wurtzite AlN, substitutional silicon impurity at the nitrogen site (SiN) / DD-RSH-CAM / nearest-neighbor Si-Al distance (charge state 0) 2.23 Å / silicon displacement from the lattice site in the 0 charge state 0.11 Å / nearest-neighbor Si-Al distance (charge state -1) 2.20 Å / silicon displacement from the lattice site in the -1 charge state 0.02 Å
zinc-blende AlAs, silicon interstitial defect (Si_i) / DFT (r2SCAN) / nearest-neighbor Si-Al distance (charge state +2) 2.60 Å / nearest-neighbor Si-Al distance (charge state +1) 2.49 Å / nearest-neighbor Si-Al distance (charge state 0) 2.30 Å / nearest-neighbor Si-Al distance (charge state -1) 2.29 Å
YAl3N4 (No. 8), substitutional silicon impurity at the nitrogen site (SiN), ordered-alloy cell, site 2a, Al coordination number 4, mean interatomic distance to these Al atoms 2.02 Å / DFT (r2SCAN) (remark: this charge state isn't settled) / nearest-neighbor Si-Al distance (charge state 0) 2.41 Å / silicon displacement from the lattice site in the 0 charge state 0.23 Å / nearest-neighbor Si-Al distance (charge state -1) 2.36 Å / silicon displacement from the lattice site in the -1 charge state 0.15 Å
CuAu-ordered GaAlAs2, substitutional silicon impurity at the arsenic site (SiAs), ordered alloy / DD-RSH-CAM / nearest-neighbor Si-Al distance (charge state 0) 2.40 Å / silicon displacement from the lattice site in the 0 charge state 0.04 Å